First-principles data

formula & space group & case & functional & remark & result \\
\hline
alpha-quartz SiO$_{2}$ & P3$_{2}$21 & arsenic-germanium pair (As$_{\mathrm{Si}}$–Ge$_{\mathrm{Si}}$), charge 0, spin 1/2, about C1 symmetry, nucleus: O with 1 Si at 1.63 Å and 1 As at 1.73 Å, 1.73 Å from the atom with the most spin & PBEsol on HSE06 geometries & this charge is never the stable one & isotropic hyperfine parameter a for ¹⁷O -29.4 MHz; oxygen-17 anisotropic hyperfine constant b, defined by A∥ = a + 2b -6.12 MHz; ¹⁷O C$_{Q}$ -7.38 MHz; net unpaired spin inside the atomic Voronoi polyhedron 0.034 electrons \\
Si(SiH$_{3}$)(PH$_{2}$)(OH)–SiH$_{3}$ in an aqueous environment & - & dash indicates the target bond, before onset of attack & B3LYP-D4/C-PCM & - & Si–Si_LG distance (LG: leaving group) 2.347 Å \\
bare Si(100), with buckled dimers (p(2×2)) & - & Ga atom (in C4H10Ga; bonded to 2 C, and to Si of the surface) of reacted GaEt3 (split into C4H10Ga (on Si) and C2H5 (on Si)), coverage 0.85 per nm² & r2SCAN on r2SCAN+rVV10 geometries & other products may be lower & ground-state Bader charge of Ga 0.94 e; Bader charge on Ga in the core-hole state, including the charge of the hole 0.88 e; Bader electrons gained by the adsorbate upon core-hole creation (overestimates the charge transfer) 0.67 \\
monoclinic HfO2 & P21/c & Ba on Hf's site next to N on O's site, charge -1, at a 3-fold site of O, C1 symmetry, local vibrational mode: the only one, mainly a stretch of O-N & r²SCAN & its lab check passed, but had no case like this & Δω$_{harm}$ (¹⁴N → ¹⁵N at the defect N) -18.7 cm⁻¹; ¹⁶O → ¹⁸O isotope shift of the harmonic frequency for an O atom 1.50 Å from the defect N atom -14.0 cm⁻¹ \\
second intermediate in the aqueous cleavage of the Si-H bond of SiHF2-H by HF2⁻ & - & 3 further explicit waters, etchant at 1 mol/L, associative path; at this point: adduct & B3LYP-D4/C-PCM & - & Si-H bond distance (bond to the leaving group) 1.514 Å \\
C & Fd$\bar{3}$m & niobium on a lattice site (Nb$_{\mathrm{C}}$), lowest-energy configuration for each charge state & HSE06 & - & algebraically smallest eigenvalue of P$_{ij}$, the elastic dipole tensor, in the 0 charge state (positive if the crystal expands) 40.8 eV; P$_{2}$ (q = 0), elastic dipole tensor eigenvalue with P$_{1}$ ≤ P$_{2}$ ≤ P$_{3}$ (positive for expansion) 40.8 eV; largest eigenvalue of the defect force-dipole tensor at charge 0 (positive when the defect expands the lattice) 50.9 eV \\
N$_{2}$H$_{4}$* dissociation to 2 NH$_{2}$* on the Mo(110) surface covered with 1.7 (CH$_{3}$)$_{3}$CN per nm² & - & 1.75 nm² surface supercell & optB88-vdW//rev-vdW-DF2 & the same calculation in rev-vdW-DF2 missed its lab check on clean surfaces' barriers; any barrier to entering the layer is left out & apparent activation energy relative to the gas-phase reactant -1.44 eV \\
TiSi(210) surface reaction HCN* → CH* + N* (Si-terminated slab, cell edges b < c < a) & - & - & optB88-vdW//rev-vdW-DF2 & the same calculation in rev-vdW-DF2 missed its lab check & E$_{a}$ from the adsorbed reactant 0.87 eV; apparent activation energy relative to the gas-phase reactant -0.85 eV \\
[In(SO$_{4}$)(H$_{2}$O)$_{5}$]+ in aqueous media & - & octahedral, singlet, ligand bound by 1 sulfuryl O; ligand, in any protonation state: sulfate & B3LYP-D4/C-PCM with 12 explicit outer waters & - & mean bond length from In to the ligand's sulfuryl O 2.162 Å; mean In–O(H2O) bond length 2.193 Å; number of hydrogen bonds donated to outer-sphere water molecules 8; number of hydrogen bonds donated to the solute by outer-shell water molecules 4 \\
amorphous In-Ga-Zn oxide (In:Ga:Zn = 1:2:1) & - & O atom (bonded to 1 In and 2 Ga at 1.84 to 2.14 Å), defect-free, quenched sample 3 & r²SCAN & such values missed their lab check; a learned potential made the glass & ¹⁷O quadrupolar coupling constant C_Q 4.75 MHz; EFG asymmetry parameter η 0.64 \\
MoCl$_{4}$ + NH$_{3}$ → MoH(NH$_{2}$)Cl$_{4}$ (gas phase, oxidative addition) & - & - & transition-state theory with Eckart tunneling on PBE0-D3(BJ)//ωB97X-D3(BJ) & the same calculation in ωB97M-V missed its lab check on rates; needs a change of spin, so may be far slower; may be far slower at low pressure & log10 of the high-pressure rate constant k$_{∞}$ (cm³ molecule⁻¹ s⁻¹) on the singlet potential energy surface at T = 100 °C -36.6; log10 of the high-pressure rate constant k$_{∞}$ (cm³ molecule⁻¹ s⁻¹) on the singlet potential energy surface at T = 200 °C -31.8; log10 of the high-pressure rate constant k$_{∞}$ (cm³ molecule⁻¹ s⁻¹) on the singlet potential energy surface at T = 300 °C -28.6; log10 of the high-pressure rate constant k$_{∞}$ (cm³ molecule⁻¹ s⁻¹) on the singlet potential energy surface at T = 400 °C -26.3 \\
hexagonal La$_{2}$O$_{3}$ & P$\bar{3}$m1 & iron incorporated on the lanthanum sublattice (Fe$_{\mathrm{La}}$), lowest-energy configuration for each charge state & HSE06 & the supercell may bias an open shell's anisotropy; not checked against measurements & thermodynamic transition level ε(+1/0) relative to the valence band maximum at a hydrostatic volumetric strain of -1.5% 0.673 eV; thermodynamic transition level ε(+1/0) relative to the valence band maximum at a hydrostatic volumetric strain of +1.5% 0.691 eV; defect level E(+1/0) − E$_{v}$, (001) biaxial strain of +2% 0.664 eV; defect level E(+1/0) − E$_{v}$ in the most stable orientation, uniaxially stressed along [100] to -1% strain 0.658 eV; defect level E(+1/0) − E$_{v}$ in the most stable orientation, uniaxially stressed along [100] to +1% strain 0.703 eV \\
a-Si$_{3}$N$_{4}$ surface bearing 4.3 NH$_{2}$ groups and 4.3 NH groups per nm² & - & reaction N-H* + Mo(NMe2)4 → N-Mo(NMe2)3* + HNMe2 (Mo(NMe2)4 = tetrakis(dimethylamido)molybdenum) at a full inhibitor layer of acetylacetone (enol) (bound by Hacac + NH2* → C5H7O2* + NH3; 3.4 per nm²), surface cell area 1.16 nm², p = 10 Pa & transition-state theory on r2SCAN+rVV10 & not checked against measurements; from a constrained structure, not a true saddle; its edge-sharing tetrahedra may be unusually reactive; its electronic state is in doubt; one patch of a glass that a learned potential made; the slab has a lower form; with estimated vibrations & log10 of the pre-exponential factor for the reaction from the adsorbed state in s⁻¹ at 250 °C 13.1; log10 of the rate constant from the adsorbed state in s⁻¹ at 250 °C -56.1 \\
F_i at the (101) twin boundary in TiSi$_{2}$ (C54) & - & solute coverage 1.24 nm⁻², axes a < b < c & LAK + Landauer transport & the same calculation in r2SCAN missed its lab check on pure metals' clean boundaries; may not be converged & solute-induced increase in specific grain boundary resistance 0.128 fΩ m²; area-normalized resistance 1.09 fΩ m²; average electron reflection coefficient 41.4 %; Landauer G/A 0.3792 ×10¹⁵ S/m² \\
an isolated pair of neutral Xe and Hg atoms & - & lowest electronic state found, spin-unrestricted & scalar-relativistic r2SCAN & - & ⟨S²⟩ at 1.5 Å 0.00; ⟨S²⟩ at 1.6 Å 0.00; ⟨S²⟩ at 1.8 Å 0.00; ⟨S²⟩ at 2 Å 0.00; ⟨S²⟩ at 2.2 Å 0.00; ⟨S²⟩ at 2.4 Å 0.00 \\
Rh(PF$_{3}$)⁻ formation through loss of neutral CO in DEA to gaseous Rh(CO)(PF$_{3}$) & - & - & r2SCAN-D4//ωB97X-D3(BJ) & not checked against measurements & 0 K thermochemical threshold energy 0.43 eV \\